| Formula | Symmetry | Case | lab value | Functional | Remark | Result |
|---|---|---|---|---|---|---|
| Mg2SnGeO6 | R3 | neutral Ge vacancy, 40-atom cell | - | PBE | - | theoretical largest Eg near the Fermi energy 2.158 eV; theoretical HOMO-LUMO energy gap ΔEHL 0.000 eV |
| GeSi3O8 | Cmmm, #65 | N_{O} (site 1 of 3), 1 of 16 replaced | - | PBEsol | - | substitution energy 4.6 eV |
| AgSnSe2(11-20) surface | R-3m, #166 | 6.1 Å slab | - | PBE | - | nearest-neighbor distance averaged over all atoms 2.700 angstrom; separation of the film's two opposite outermost atomic planes 4.173 angstrom; closest atom–atom distance 2.643 angstrom |
| Ti4CN | Cmmm, #65 | neutral Vac_{C}, periodic cell with 24 atoms | - | LDA | - | density of electronic states g(E) within roughly 0.4 eV on either side of the Fermi level 0.681 states/eV per atom |
| AuAlV2O7 | C2, #5 | W_{V}, 1 of 6 replaced | - | revPBE | doubtful: it includes the strain energy of another functional's geometry | substitution energy 1.9 eV |
| CoCu(11-20) surface | P-6m2, #187 | 7.4 Å slab | - | PBEsol | - | density of electronic states g(E) within roughly 0.2 eV on either side of the Fermi level 1.132 states/eV per atom; largest local spin magnetic moment μ_spin 1.844 Bohr magnetons |
| β-Si3N4(0001) surface | - | 4.4 Å slab | bulk Si3N4 (amorphous): band gap 5.0 eV (approximate value) | HSE06@PBE | - | theoretical band-gap energy 2.7 eV |
| AlGa3As4 | Cm | (010) surface, 6.0 Å film | Ga0.75Al0.25As (alloy, F-43m): band gap 1.81 eV (film, 300 K, direct, reflectivity) | HSE06@PBE | - | theoretical band-gap energy 1.5 eV |
| wurtzite CdTe | P6_3mc, #186 | - | CdTe (F-43m): formation enthalpy -92.5 kJ/mol (single crystal, 298 K) | PET-OMat-S (machine-learned potential) | - | E_form -0.5 eV per atom |
| Cd2Mg3Hg5S8TeSe | Pm, #6 | - | - | r2SCANh | doubtful: it includes the strain energy of another functional's geometry | alloy formation enthalpy from the Pm parent compounds Cd2Hg8S8TeSe and Cd2Mg8S8TeSe 12.62 meV atom⁻¹ |
| SnF2(111) surface | Fm-3m, #225 | 16.7 Å slab | - | LAK | - | ionization energy 5.7 eV |
| tetragonal WO3 | P4/ncc, #130 | - | WO3 (P21/c): band gap 2.7 eV (n-type) | BLYP | - | theoretical band-gap energy 0.8 eV |
| 4H-ZnSe | P63mc | (10-10) surface, 3.4 Å film | - | r2SCAN | - | nearest-neighbor distance averaged over all atoms 2.367 angstrom; separation of the film's two opposite outermost atomic planes 2.205 angstrom; closest atom–atom distance 2.366 angstrom |
| TiS | - | (10-10) thin film, ca. 8 Å thick, outermost sulfur exchanged for tellurium | - | revPBE | - | density of electronic states g(E) within roughly 0.2 eV on either side of the Fermi level 0.997 states/eV per atom; spin polarization near the Fermi level 17.80 %; largest local spin magnetic moment μ_spin 0.474 Bohr magnetons |
| Ag3NbS4 | P-43m, #215 | - | - | PBEsol | - | lattice constant a 5.928 angstrom; ρ 4.343 g cm⁻³; nearest-neighbor distance averaged over all atoms 2.396 angstrom; average distance from S to its 4 nearest neighbors 2.458 angstrom |
| Y6Fe3Cu | P-3 | - | - | PBE | - | density of electronic states g(E) within roughly 0.4 eV on either side of the Fermi level 1.118 states/eV per atom; spin polarization near the Fermi level -30.51 %; largest local spin magnetic moment μ_spin 0.878 Bohr magnetons |